First-principles data

Calculations on a C atom (in C8H13Pt; bonded to H and 2 C) of reacted Pt(MeCp)Me3 (split into C8H13Pt (on W) and CH3 (on W)) on pristine tungsten (110) substrate (adsorption density 0.88 nm⁻²) with PBEsol ΔSCF on r2SCAN+rVV10 geometries (remark: not checked against measurements; other products may be lower) yield a core-level C 1s binding-energy shift (relative to C bonded to H, 2 C and Pt in gaseous Pt(MeCp)Me3, a mean over 2 such atoms, after adding the adsorbate-free surface's work function) of -1.70 eV.
With r2SCAN ΔSCF, we obtain for a C_Si-Cl_C pair in 4H-SiC (4H polytype, charge +3, on the Si site with 4 C at 1.88 to 1.89 Å and the C site with 4 Si at 1.88 to 1.90 Å, atom: C with 3 C at 1.52 to 1.53 Å, part of the defect) (remark: such values missed their lab check; less sure, as charge may have moved towards the hole) a C 1s binding energy minus its site-averaged value in the defect-free lattice of 4.36 eV and a core-hole screening component of the C 1s XPS chemical shift with respect to the mean over carbon sites in the defect-free crystal of -0.71 eV.
Calculations on a C atom (in C14H17Ru; bonded to H and 2 C, and to Ir of the surface; one of 2 alike) of reacted Ru(EtCp)2 (split into C14H17Ru (on Ir) and H (on Ir)) on pristine iridium (111) substrate (adsorption density 0.98 nm⁻²) with PBEsol ΔSCF on r2SCAN+rVV10 geometries (remark: not checked against measurements; other products may be lower) yield a core-level C 1s binding-energy shift (relative to C bonded to H, 2 C and Ru in gaseous Ru(EtCp)2, a mean over 8 such atoms, after adding the adsorbate-free surface's work function) of -0.06 eV.
Calculations on a C atom (bonded to H and 2 C) of intact adsorbed acetylacetone (enol) on clean bixbyite In2O3(111) surface (adsorption density 0.56 nm⁻²) with r2SCAN ΔSCF on r2SCAN+rVV10 geometries (remark: not checked against measurements; at best metastable, as a reacted form is lower) yield a ΔBE(C 1s) vs. C bonded to H and 2 C in Hacac(g) of -1.47 eV, an initial-state part of the C 1s shift (relative to C bonded to H and 2 C in gaseous Hacac) of -0.09 eV and a final-state (screening) part of the C 1s shift (relative to C bonded to H and 2 C in gaseous Hacac) of -1.38 eV.
With HSE06 ΔSCF on r2SCAN+rVV10 geometries, we obtain for a C atom (in C8H17Cu2N2; bonded to 2 N and C) of the adsorbed product of the step O-H* + [Cu(iPr-amd)]2 → O-Cu2(iPr-amd)* + HiPr-amd (iPr-amd = N,N'-diisopropylacetamidinato) on hydroxylated α-Al2O3(0001), with 15.3 bridging OH per nm² (coverage 0.73 per nm²) (remark: not checked against measurements; the product may have lower forms; less sure, as electrons probably drifted into a level that the hole pulls down) a core-level C 1s binding-energy shift (relative to C bonded to 2 N and C in gaseous [Cu(iPr-amd)]2) of -0.59 eV.
With r2SCAN ΔSCF on r2SCAN+rVV10 geometries, we obtain for a C atom (in C6MoO5; bonded to Mo, and to 2 Si and 2 Ti of the surface) of reacted Mo(CO)6 (split into C6MoO5 (on Si and Ti) and O (on Si and Ti)) on bare C54-phase TiSi2(001) (adsorption density 0.64 nm⁻²) (remark: not checked against measurements; the thin slab distorts; the surface is metastable, as it has a lower form; other products may be lower) a C 1s core-level shift (work function of the adsorbate-free surface added) with respect to C bound to O and Mo in gaseous molybdenum hexacarbonyl of -6.88 eV, an initial-state part of the C 1s shift (relative to C bonded to O and Mo in gaseous hexacarbonylmolybdenum, after adding the adsorbate-free surface's work function) of -3.55 eV and a final-state (screening) part of the C 1s shift (relative to C bonded to O and Mo in gaseous hexacarbonylmolybdenum, after adding the adsorbate-free surface's work function) of -3.33 eV.
Calculations on a C atom (bonded to 1 C at 1.73 Å and 3 Si at 1.90 to 2.00 Å; bonded to the added C; 1.2 Å into the 4H-SiC from the interface) at C on Si's site (charge 0; 2.0 Å into the 4H-SiC from the interface) in a stack of SiO2 layer on the 4H-SiC(1-100) surface with r2SCAN ΔSCF on HSE06 geometries (remark: atoms' shifts narrowly missed their lab check; one small model of the interface) yield a C 1s core-level shift relative to the mean binding energy inside defect-free 4H-SiC of 0.79 eV.
Calculations on a C atom (in C9H17HfN2; bonded to H, 2 C and Hf; one of 5 alike) of the adsorbed product of the step HfCp(NMe2)3 → Hf(C5H5)(NMe2)2* + NMe2* on bare Si(100) slab with p(2×2) dimer buckling (adsorption density 0.85 nm⁻²) with PBEsol ΔSCF on r2SCAN+rVV10 geometries (remark: not checked against measurements; the product may have lower forms) yield a C 1s BE shift from gas-phase CpHf(NMe2)3 (reference atom: C bonded to H, 2 C and Hf) of 0.08 eV.
Calculations on a C atom (bonded to 2 H and 2 C; one of 2 alike) of intact adsorbed BuNH2 on pristine cobalt (0001) substrate (adsorption density 1.19 nm⁻²) with r2SCAN ΔSCF on r2SCAN+rVV10 geometries (remark: not checked against measurements; the hole is probably overscreened in this small cell) yield a core-level C 1s binding-energy shift (relative to C bonded to 2 H and 2 C in gaseous BuNH2, a mean over 2 such atoms, after adding the adsorbate-free surface's work function) of -0.50 eV and a final-state (screening) part of the C 1s shift (relative to C bonded to 2 H and 2 C in gaseous BuNH2, a mean over 2 such atoms, after adding the adsorbate-free surface's work function) of -1.86 eV.
With PBEsol ΔSCF on r2SCAN+rVV10 geometries, we obtain for a C atom (in C6H4N3; bonded to H and 2 C; one of 4 alike) of reacted benzotriazole (split into C6H4N3 (on Hf) and H (on O)) on bare monoclinic HfO2(-111) (coverage 0.76 per nm²) (remark: not checked against measurements; other products may be lower) a core-level C 1s binding-energy shift (relative to C bonded to H and 2 C in gaseous benzotriazole, a mean over 4 such atoms) of -0.88 eV.
With PBEsol ΔSCF on r2SCAN+rVV10 geometries, we obtain for a C atom (in C5HCuF6O2; bonded to 3 F and C; one of 2 alike) of the adsorbed product of the step O-H* + Cu(hfac)2 → O-Cu(hfac)* + Hhfac on α-cristobalite SiO2(101) slab with single (Q3) silanols at a coverage of 4.9 nm⁻² (adsorption density 0.61 nm⁻²) (remark: not checked against measurements; the product may have lower forms) a carbon 1s core-electron binding energy shift (ΔCEBE) from C bonded to 4 H in gaseous CH4 of 7.39 eV.
With PBEsol ΔSCF on r2SCAN+rVV10 geometries, we obtain for a C atom (in C14H18Ru; bonded to 3 C and Ru) of reacted Ru(EtCp)2 (rearranged) on pristine ruthenium (0001) substrate (adsorption density 0.99 nm⁻²) (remark: not checked against measurements; other products may be lower; a charge-transfer final state, so the main line may lie higher) a core-level C 1s binding-energy shift (relative to C bonded to 3 C and Ru in gaseous Ru(EtCp)2, after adding the adsorbate-free surface's work function) of -0.17 eV.